Computed values

MS-PBEl gives CrFePd5Pt (Amm2) (remark: doubtful: it includes the strain energy of another functional's geometry) an alloy formation enthalpy from the P4/mmm parent compounds CrFePt6 and CrFePd6 of -8.848 meV per atom.